## reaction SiN(CH3)2* → N(CH3)2* + Si* on Ni/Si-terminated NiSi(010) (axes b < a < c)
rev-vdW-DF2 results
N-Si distance in the transition state (breaking bond): 2.67 Å
magnitude of the transition state's imaginary frequency (rigid slab): 135 cm-1
net Bader charge on the adsorbate in the transition state: -0.36 e
zero-point correction to the forward barrier: -0.04 eV